DFT results

- Mg2Ga2Sn3 (P-1): DFT-r2SCAN density of states within about 0.2 eV of the Fermi level 0.361 states/eV per atom
- C15 NbCo$_2$ (Fd$\bar{3}$m, no. 227), uniaxially strained by -1.2% along [111]: DFT-HSE06 density of states within about 0.2 eV of the Fermi level 0.787 states/eV per atom